Q: What does r2SCAN meta-GGA give for SiGe (F-43m) with Pb replacing 3.12% of the Si atoms (7.3×10²⁰ cm⁻³) (ordered alloy supercell, periodic charge-neutral doping, pristine r2SCAN lattice constants, SOC not included) (remark: not checked against measurements)?
A: The VBM shift upon doping, with host-core alignment is 0.058 eV, the remaining spectral weight at the top of the valence band is 96 %, the Pb contribution to the valence band maximum is 3.8 %, the conduction-band shift ΔE<sub>c</sub> relative to the undoped crystal, aligned at the host cores is -0.006 eV, the conduction-band-edge spectral weight after doping is 93 % and the proportion of the CBM wavefunction residing on Pb is 1.9 %.

Q: What does LAK on r²SCAN geometries give for F-doped ZnO (P63mc, 2.78% of O sites substituted, 1.2×10²¹ cm⁻³) (periodically doped with neutral impurities, r2SCAN cell parameters from before doping, excluding SOC) (remark: not checked against measurements)?
A: The VBM shift upon doping, with host-core alignment is -0.019 eV, the remaining spectral weight at the top of the valence band is 92 %, the F contribution to the valence band maximum is 0.1 %, the conduction-band shift ΔE<sub>c</sub> relative to the undoped crystal, aligned at the host cores is -0.079 eV, the conduction-band-edge spectral weight after doping is 99 % and the proportion of the CBM wavefunction residing on F is 0.7 %.